Relaxed structures from a DFT study of W on Si's site at the 30° Shockley partial in Si (Fd-3m)

They can include metastable forms and reference structures, such as a clean host or a free molecule. Learned potentials proposed many of the starting structures, and made any amorphous part.

The defect in the perfect supercell (Si575W, charge -1, net moment 1 μB), relaxed in r2SCAN:
576
Lattice="20.0042 -18.8602 0 20.0042 18.8602 0 0 0 15.3993" pbc="T T T"
Si 20.004 -16.504 0
Si 22.226 -15.717 0
Si 15.558 -13.361 0
Si 22.228 -13.359 0.001
Si 17.781 -12.574 0
Si 24.45 -12.572 0.001
Si 11.113 -10.217 -0.001
Si 17.782 -10.217 0
Si 24.453 -10.214 0.001
Si 13.336 -9.431 0
Si 20.004 -9.431 0
Si 26.674 -9.426 -0.001
Si 13.336 -7.073 0
Si 20.002 -7.074 0.001
Si 26.654 -7.066 0.011
Si 8.891 -6.286 -0.001
Si 15.558 -6.288 0
Si 22.224 -6.288 0.001
Si 28.873 -6.285 0.003
Si 8.891 -3.929 0
Si 15.559 -3.93 0
Si 22.227 -3.93 0.001
Si 28.892 -3.928 -0.001
Si 35.563 -3.938 0
Si 4.444 -3.143 -0.001
Si 11.113 -3.143 0
Si 17.782 -3.145 0.001
Si 24.449 -3.144 0.001
Si 31.108 -3.12 0.004
Si 4.445 -0.786 0
Si 11.114 -0.785 0
Si 17.782 -0.788 0.001
Si 24.45 -0.787 0
Si 31.104 -0.769 0.011
Si 37.786 -0.789 -0.001
Si -0.001 -0.001 0
Si 6.668 0 0
Si 13.336 0.001 0
Si 20.005 -0.001 0.001
Si 26.672 0 0
Si 6.669 2.358 0
Si 13.337 2.358 0
Si 20.004 2.357 0
Si 26.671 2.357 -0.001
Si 33.339 2.354 -0.001
Si 8.891 3.145 0.001
Si 15.56 3.142 0.001
Si 22.227 3.143 0
Si 28.893 3.146 -0.001
Si 35.562 3.142 -0.001
Si 8.894 5.502 0
Si 15.559 5.498 0.001
Si 22.226 5.501 -0.001
Si 28.893 5.502 -0.001
Si 11.116 6.292 0.002
Si 17.781 6.286 0.001
Si 24.449 6.287 -0.001
Si 31.117 6.286 -0.001
Si 11.121 8.648 0.001
Si 17.781 8.644 -0.001
Si 24.449 8.645 -0.001
Si 13.351 9.416 0.011
Si 20.004 9.431 -0.001
Si 26.672 9.432 -0.001
Si 13.357 11.775 0.049
Si 20.006 11.789 -0.001
Si 26.673 11.789 -0.001
Si 15.579 12.565 0.013
Si 22.228 12.573 -0.001
Si 22.226 14.931 -0.001
Si 17.778 15.712 0.001
Si 18.891 -15.719 1.925
Si 18.892 -13.361 1.925
Si 25.563 -13.358 1.925
Si 14.447 -12.574 1.925
Si 21.115 -12.575 1.925
Si 14.447 -10.217 1.925
Si 21.115 -10.217 1.926
Si 27.787 -10.212 1.924
Si 10.002 -9.43 1.924
Si 16.67 -9.431 1.925
Si 23.337 -9.43 1.926
Si 10.003 -7.072 1.924
Si 16.668 -7.074 1.925
Si 23.327 -7.072 1.931
Si 30.001 -7.07 1.919
Si 12.225 -6.287 1.924
Si 18.89 -6.289 1.926
Si 25.545 -6.287 1.932
Si 32.22 -6.28 1.937
Si 5.557 -3.928 1.924
Si 12.225 -3.929 1.925
Si 18.892 -3.931 1.925
Si 25.559 -3.929 1.928
Si 32.224 -3.926 1.918
Si 7.779 -3.143 1.925
Si 14.447 -3.144 1.925
Si 21.115 -3.145 1.926
Si 27.783 -3.144 1.922
Si 34.448 -3.148 1.92
Si 1.112 -0.787 1.924
Si 7.78 -0.785 1.925
Si 14.448 -0.787 1.925
Si 21.116 -0.787 1.925
Si 27.782 -0.786 1.927
Si 34.449 -0.791 1.922
Si 3.334 0 1.925
Si 10.003 0 1.926
Si 16.671 -0.002 1.926
Si 23.338 -0.001 1.925
Si 30 0.015 1.932
Si 36.671 -0.003 1.923
Si 3.335 2.358 1.925
Si 10.003 2.358 1.926
Si 16.671 2.355 1.926
Si 23.338 2.357 1.924
Si 30.001 2.367 1.93
Si 36.673 2.354 1.924
Si 5.557 3.145 1.925
Si 12.226 3.143 1.926
Si 18.893 3.143 1.926
Si 25.56 3.144 1.924
Si 32.227 3.143 1.924
Si 12.227 5.499 1.926
Si 18.893 5.5 1.925
Si 25.56 5.501 1.924
Si 32.228 5.5 1.924
Si 7.781 6.29 1.924
Si 14.454 6.273 1.934
Si 21.115 6.287 1.924
Si 27.783 6.289 1.924
Si 14.456 8.624 1.93
Si 21.116 8.645 1.924
Si 27.783 8.646 1.923
Si 10.005 9.434 1.921
Si 16.673 9.428 1.927
Si 23.338 9.431 1.924
Si 16.693 11.786 1.931
Si 23.34 11.788 1.924
Si 18.908 12.572 1.933
Si 25.562 12.575 1.924
Si 18.895 14.929 1.924
Si 21.116 15.716 1.925
Si 20.004 -16.504 3.849
Si 22.226 -15.717 3.85
Si 15.558 -13.362 3.849
Si 17.78 -12.575 3.85
Si 11.113 -10.216 3.849
Si 17.781 -10.218 3.85
Si 13.335 -9.431 3.85
Si 26.673 -9.428 3.85
Si 13.335 -7.073 3.849
Si 8.893 -6.286 3.849
Si 15.556 -6.288 3.849
Si 28.894 -6.288 3.846
Si 8.892 -3.929 3.849
Si 15.558 -3.931 3.85
Si 28.894 -3.93 3.847
Si 35.56 -3.932 3.846
Si 4.446 -3.143 3.85
Si 11.114 -3.143 3.85
Si 17.781 -3.146 3.85
Si 31.118 -3.143 3.845
Si 4.446 -0.785 3.85
Si 17.782 -0.79 3.849
Si 31.113 -0.785 3.849
Si 37.784 -0.789 3.848
Si -0.002 -0.002 3.849
Si 20.004 -0.001 3.85
Si 26.67 0.001 3.85
Si 33.338 -0.003 3.847
Si 20.004 2.356 3.85
Si 26.67 2.359 3.85
Si 33.338 2.355 3.849
Si 22.227 3.143 3.849
Si 35.561 3.141 3.849
Si 8.893 5.503 3.85
Si 22.227 5.501 3.848
Si 11.116 6.289 3.85
Si 24.45 6.288 3.848
Si 31.117 6.287 3.849
Si 11.114 8.648 3.848
Si 24.451 8.645 3.848
Si 13.339 9.431 3.846
Si 26.673 9.433 3.848
Si 26.675 11.79 3.848
Si 15.559 12.57 3.846
Si 22.229 14.931 3.85
Si 17.779 15.714 3.848
Si 22.228 -13.36 3.85
Si 24.45 -12.572 3.85
Si 24.451 -10.215 3.85
Si 20.003 -9.431 3.85
Si 19.998 -7.074 3.853
Si 26.669 -7.07 3.851
Si 22.218 -6.287 3.854
Si 22.225 -3.93 3.852
Si 24.447 -3.143 3.851
Si 11.114 -0.786 3.85
Si 24.448 -0.786 3.851
Si 6.669 0.001 3.85
Si 13.337 -0.001 3.851
Si 6.67 2.359 3.85
Si 13.338 2.356 3.851
Si 8.892 3.146 3.85
Si 15.562 3.136 3.854
Si 28.891 3.152 3.852
Si 15.563 5.491 3.856
Si 28.892 5.507 3.851
Si 17.783 6.285 3.852
Si 17.783 8.643 3.85
Si 20.006 9.429 3.85
Si 13.331 11.791 3.853
Si 20.015 11.788 3.854
Si 22.235 12.573 3.853
Si 18.892 -15.719 5.774
Si 18.893 -13.361 5.775
Si 25.563 -13.358 5.775
Si 14.446 -12.575 5.774
Si 21.115 -12.574 5.775
Si 14.447 -10.217 5.774
Si 21.116 -10.217 5.775
Si 27.785 -10.213 5.775
Si 10.002 -9.429 5.774
Si 16.669 -9.432 5.775
Si 23.338 -9.43 5.776
Si 10.003 -7.072 5.774
Si 16.665 -7.074 5.775
Si 23.334 -7.072 5.776
Si 30.003 -7.069 5.775
Si 12.225 -6.287 5.775
Si 18.885 -6.288 5.775
Si 25.557 -6.287 5.775
Si 32.228 -6.287 5.774
Si 5.559 -3.928 5.774
Si 12.225 -3.93 5.775
Si 18.891 -3.931 5.776
Si 25.56 -3.929 5.775
Si 32.224 -3.928 5.774
Si 7.781 -3.142 5.775
Si 14.447 -3.145 5.775
Si 21.113 -3.144 5.776
Si 27.785 -3.145 5.774
Si 34.45 -3.147 5.774
Si 1.111 -0.787 5.774
Si 7.781 -0.785 5.775
Si 14.448 -0.788 5.775
Si 21.114 -0.787 5.775
Si 27.782 -0.786 5.774
Si 34.449 -0.789 5.773
Si 3.334 0 5.774
Si 10.003 0.001 5.775
Si 16.673 -0.007 5.775
Si 23.337 0.001 5.775
Si 30.004 0.002 5.774
Si 36.672 -0.003 5.774
Si 16.674 2.347 5.775
Si 3.335 2.358 5.775
Si 10.004 2.359 5.775
Si 23.337 2.358 5.774
Si 30.003 2.36 5.774
Si 36.673 2.355 5.774
Si 5.557 3.145 5.775
Si 12.226 3.145 5.775
Si 18.894 3.141 5.775
Si 25.559 3.146 5.774
Si 32.227 3.142 5.774
Si 12.226 5.503 5.776
Si 18.895 5.498 5.775
Si 25.56 5.503 5.774
Si 32.228 5.5 5.774
Si 7.781 6.289 5.775
Si 14.45 6.287 5.775
Si 21.118 6.286 5.774
Si 27.781 6.294 5.774
Si 14.446 8.646 5.774
Si 21.119 8.643 5.773
Si 27.783 8.649 5.774
Si 10.005 9.433 5.775
Si 16.67 9.43 5.774
Si 23.341 9.431 5.774
Si 16.668 11.788 5.774
Si 23.349 11.788 5.774
Si 18.893 12.572 5.774
Si 25.568 12.575 5.774
Si 18.892 14.93 5.773
Si 21.115 15.716 5.774
Si 20.004 -16.504 7.699
Si 22.226 -15.717 7.7
Si 15.558 -13.361 7.699
Si 22.228 -13.359 7.7
Si 17.78 -12.575 7.7
Si 24.451 -12.572 7.7
Si 11.113 -10.216 7.699
Si 17.781 -10.217 7.7
Si 24.451 -10.214 7.7
Si 13.336 -9.431 7.7
Si 20.003 -9.431 7.7
Si 26.674 -9.428 7.701
Si 13.335 -7.073 7.7
Si 19.998 -7.074 7.698
Si 26.669 -7.07 7.699
Si 8.893 -6.286 7.7
Si 15.557 -6.288 7.701
Si 22.217 -6.287 7.697
Si 28.894 -6.288 7.704
Si 8.892 -3.928 7.7
Si 15.558 -3.93 7.701
Si 22.225 -3.929 7.699
Si 28.895 -3.929 7.701
Si 35.56 -3.931 7.701
Si 4.447 -3.142 7.699
Si 11.114 -3.143 7.7
Si 17.781 -3.146 7.701
Si 24.447 -3.143 7.699
Si 31.118 -3.142 7.703
Si 4.447 -0.785 7.699
Si 11.114 -0.786 7.7
Si 17.782 -0.79 7.701
Si 24.448 -0.785 7.699
Si 31.113 -0.784 7.698
Si 37.784 -0.788 7.699
Si -0.001 -0.002 7.699
Si 6.669 0.002 7.7
Si 13.337 -0.001 7.7
Si 20.004 -0.001 7.701
Si 26.67 0.002 7.698
Si 33.338 -0.002 7.699
Si 6.67 2.359 7.7
Si 13.338 2.356 7.7
Si 20.005 2.356 7.701
Si 26.67 2.359 7.697
Si 33.338 2.355 7.699
Si 8.892 3.146 7.7
Si 15.563 3.136 7.696
Si 22.227 3.143 7.7
Si 35.561 3.141 7.699
Si 28.891 3.151 7.695
Si 8.893 5.504 7.701
Si 15.563 5.491 7.695
Si 22.227 5.501 7.7
Si 28.892 5.507 7.697
Si 11.116 6.29 7.701
Si 17.783 6.285 7.698
Si 24.45 6.288 7.699
Si 31.117 6.287 7.699
Si 11.115 8.648 7.702
Si 17.783 8.644 7.698
Si 24.451 8.645 7.699
Si 13.339 9.431 7.703
Si 20.007 9.429 7.697
Si 26.673 9.433 7.7
Si 13.331 11.791 7.695
Si 20.015 11.787 7.693
Si 26.676 11.79 7.7
Si 15.559 12.571 7.703
Si 22.235 12.574 7.695
Si 22.229 14.931 7.698
Si 17.78 15.714 7.699
Si 18.891 -15.719 9.624
Si 18.893 -13.361 9.624
Si 25.563 -13.358 9.625
Si 14.447 -12.574 9.624
Si 21.115 -12.574 9.625
Si 14.447 -10.217 9.624
Si 21.116 -10.217 9.625
Si 27.787 -10.212 9.627
Si 10.002 -9.43 9.624
Si 16.67 -9.431 9.625
Si 23.338 -9.43 9.625
Si 10.003 -7.072 9.625
Si 16.669 -7.073 9.625
Si 23.327 -7.072 9.619
Si 30.001 -7.069 9.631
Si 12.225 -6.286 9.625
Si 18.891 -6.288 9.626
Si 25.545 -6.287 9.617
Si 32.22 -6.281 9.612
Si 5.557 -3.928 9.624
Si 12.225 -3.929 9.625
Si 18.893 -3.931 9.626
Si 25.56 -3.929 9.622
Si 32.224 -3.926 9.63
Si 7.78 -3.142 9.624
Si 14.447 -3.143 9.626
Si 21.115 -3.144 9.625
Si 27.784 -3.143 9.627
Si 34.448 -3.148 9.627
Si 1.112 -0.786 9.624
Si 7.78 -0.785 9.625
Si 14.448 -0.786 9.625
Si 21.116 -0.787 9.625
Si 27.782 -0.785 9.621
Si 34.449 -0.79 9.625
Si 3.334 0.001 9.624
Si 10.003 0.001 9.625
Si 16.671 -0.002 9.625
Si 23.338 0 9.625
Si 30 0.014 9.617
Si 36.672 -0.003 9.625
Si 3.335 2.358 9.624
Si 10.003 2.358 9.625
Si 16.671 2.355 9.625
Si 23.338 2.357 9.624
Si 30.001 2.367 9.618
Si 36.673 2.355 9.624
Si 5.557 3.145 9.625
Si 12.226 3.143 9.624
Si 18.893 3.143 9.625
Si 25.561 3.144 9.624
Si 32.228 3.143 9.624
Si 12.227 5.499 9.625
Si 18.893 5.5 9.625
Si 25.561 5.502 9.624
Si 32.228 5.501 9.624
Si 7.781 6.29 9.626
Si 14.455 6.273 9.616
Si 21.116 6.287 9.624
Si 27.783 6.289 9.624
Si 14.456 8.624 9.617
Si 21.116 8.645 9.623
Si 27.784 8.646 9.624
Si 10.005 9.435 9.629
Si 16.673 9.428 9.622
Si 23.338 9.431 9.623
Si 16.691 11.787 9.618
Si 23.34 11.789 9.623
Si 18.907 12.572 9.615
Si 25.562 12.575 9.624
Si 18.895 14.93 9.623
Si 21.116 15.716 9.623
Si 20.004 -16.504 11.549
Si 22.226 -15.717 11.549
Si 15.558 -13.361 11.549
Si 22.228 -13.359 11.549
Si 17.781 -12.574 11.549
Si 24.45 -12.572 11.55
Si 11.114 -10.216 11.549
Si 17.782 -10.217 11.549
Si 13.336 -9.431 11.549
Si 13.336 -7.073 11.55
Si 26.652 -7.066 11.538
Si 8.891 -6.286 11.549
Si 22.224 -6.287 11.55
Si 28.87 -6.286 11.545
Si 8.891 -3.928 11.549
Si 22.227 -3.93 11.55
Si 28.892 -3.928 11.55
Si 35.562 -3.937 11.548
Si 4.445 -3.143 11.549
Si 11.114 -3.143 11.55
Si 24.45 -3.144 11.549
Si 31.108 -3.124 11.546
Si 4.445 -0.786 11.549
Si 11.114 -0.785 11.55
Si 24.45 -0.786 11.549
Si 31.105 -0.772 11.538
Si 37.786 -0.789 11.549
Si -0.001 -0.001 11.549
Si 6.668 0.001 11.549
Si 26.672 0 11.548
Si 33.336 -0.004 11.55
Si 6.669 2.358 11.55
Si 20.004 2.357 11.55
Si 26.671 2.358 11.548
Si 33.339 2.354 11.549
Si 8.892 3.145 11.55
Si 15.561 3.142 11.55
Si 22.227 3.144 11.549
Si 28.893 3.146 11.548
Si 35.562 3.142 11.549
Si 15.559 5.498 11.55
Si 22.226 5.501 11.549
Si 28.894 5.503 11.548
Si 11.116 6.291 11.548
Si 17.781 6.287 11.549
Si 24.449 6.288 11.549
Si 31.117 6.287 11.549
Si 11.121 8.647 11.549
Si 17.781 8.645 11.549
Si 24.45 8.645 11.548
Si 13.351 9.414 11.536
Si 20.004 9.431 11.548
Si 26.672 9.432 11.549
Si 13.355 11.772 11.5
Si 20.006 11.789 11.548
Si 26.673 11.789 11.549
Si 15.577 12.565 11.538
Si 22.229 12.573 11.548
Si 22.227 14.931 11.549
Si 17.778 15.712 11.546
Si 24.453 -10.214 11.55
Si 20.005 -9.431 11.55
Si 26.674 -9.426 11.552
Si 20.003 -7.073 11.55
Si 15.558 -6.287 11.55
Si 15.559 -3.93 11.55
Si 17.782 -3.145 11.55
Si 17.782 -0.787 11.55
Si 13.337 0.001 11.55
Si 20.005 -0.001 11.55
Si 13.337 2.358 11.55
Si 8.894 5.502 11.55
Si 18.895 -15.714 13.474
Si 18.895 -13.358 13.474
Si 25.558 -13.364 13.475
Si 14.447 -12.575 13.474
Si 21.117 -12.572 13.475
Si 14.448 -10.217 13.474
Si 21.118 -10.215 13.475
Si 27.783 -10.227 13.475
Si 10.002 -9.43 13.474
Si 16.67 -9.431 13.474
Si 23.34 -9.429 13.475
Si 10.002 -7.072 13.474
Si 16.669 -7.074 13.475
Si 23.337 -7.071 13.475
Si 29.958 -7.1 13.472
Si 12.225 -6.287 13.474
Si 18.891 -6.288 13.475
Si 25.557 -6.286 13.475
W 32.23 -6.287 13.474
Si 5.557 -3.928 13.474
Si 12.225 -3.929 13.475
Si 18.893 -3.931 13.475
Si 25.561 -3.929 13.475
Si 32.239 -3.873 13.477
Si 7.779 -3.142 13.474
Si 14.447 -3.144 13.475
Si 21.116 -3.144 13.475
Si 27.783 -3.143 13.474
Si 34.469 -3.136 13.474
Si 1.109 -0.789 13.474
Si 7.78 -0.785 13.475
Si 14.448 -0.786 13.475
Si 21.116 -0.787 13.475
Si 27.783 -0.787 13.473
Si 34.461 -0.781 13.473
Si 3.332 -0.002 13.474
Si 10.003 0.002 13.475
Si 16.671 -0.001 13.475
Si 23.339 -0.001 13.474
Si 30.004 0.003 13.473
Si 36.679 0.007 13.473
Si 3.332 2.355 13.474
Si 10.004 2.359 13.475
Si 16.671 2.356 13.475
Si 23.338 2.357 13.474
Si 30.004 2.359 13.473
Si 36.678 2.361 13.474
Si 5.554 3.14 13.475
Si 12.226 3.147 13.475
Si 18.893 3.143 13.475
Si 25.561 3.144 13.474
Si 32.228 3.142 13.473
Si 12.226 5.505 13.475
Si 18.892 5.501 13.474
Si 25.56 5.501 13.473
Si 32.229 5.499 13.474
Si 7.775 6.28 13.475
Si 14.45 6.29 13.475
Si 21.115 6.287 13.474
Si 27.782 6.289 13.473
Si 14.45 8.643 13.474
Si 21.115 8.645 13.473
Si 27.783 8.646 13.473
Si 10.001 9.411 13.474
Si 16.671 9.43 13.474
Si 23.338 9.431 13.473
Si 16.672 11.785 13.474
Si 23.34 11.788 13.473
Si 18.89 12.57 13.473
Si 25.561 12.575 13.474
Si 18.889 14.928 13.473
Si 21.111 15.714 13.474
Si 33.336 -0.003 15.397
